Computed values

| Formula | Method | Remark | Energy of the proposed path's top above the adsorbed reactant [eV] |
|---|---|---|---|
| cleavage of AlBrI3* into AlBrI2* + I* on a D0₂₃ ZrAl3(110) slab terminated by Al | rev-vdW-DF2 | this method missed its lab check; no saddle, as the path falls straight to the products | 0.03 |